K2HgSnTe4 (space group I-42m, tetragonal); r²SCAN+rVV10; volume 33.8 Å³ per atom
Cr2Ge3O9 (space group C2/c, monoclinic); r2SCAN; bulk modulus 231 GPa
NbMnAs (space group Pnma, orthorhombic), double counting: fixed, bands: pbesol, kelvin: 600; PBEsol+DMFT at 600 K with a fixed double counting; magnetic-ion PDOS normalized to the total DOS at the poorer DMFT gap edge (0 when the gap is absent or determined by a wide band) 0.00 %
MnFe2F9 (space group C2/c, monoclinic); r²SCAN+U; G 34 GPa; elastic modulus 73 GPa
Mn3Fe (space group R-3m), (01-15) surface; r2SCAN; E_surf 1.69 J/m²
Zn2MoSiN4 (space group P1, triclinic); r2SCAN; crystal density 5.74 g/cc; E_compound − E_competing phases 177 meV/atom; atomization energy per atom 4.58 eV/atom
K3Na(SeS)(CO3) (space group P1, triclinic); r2SCAN; net spin moment 0.00 μ_B/atom
Mo3Be4B4 (space group I4/mmm, tetragonal); r2SCAN; bulk modulus 245 GPa
Cu2IrO5 (space group P-1); r2SCAN; volume 10.5 Å³ per atom
Gd3RuO7 (space group Cmc21); r2SCAN; crystal density 7.84 g/cc; E_compound − E_competing phases -9 meV/atom; atomization energy per atom 6.44 eV/atom
CuNiHfO4 (space group Pc); r²SCAN+U; net spin moment 0.00 μ_B/atom
Cu2FeF6 (space group P21/c); r²SCAN+U; max. atomic moment 3.48 μ_B; magnetisation μ0M 0.00 T; energy by which FM order is favored over the best competing order -13 meV per magnetic atom
ScNiAg3Bi3 (space group Pmmn, orthorhombic); r²SCAN+rVV10; net spin moment 0.00 μ_B/atom
CuMgMo2N3 (space group Pc, monoclinic); r2SCAN; volume 10.2 Å³ per atom
Bi2FeO5 (space group Pmc21); r²SCAN+U; volume 14.5 Å³ per atom
LuCo (space group Pm-3m, cubic); r2SCAN; volume 17.7 Å³ per atom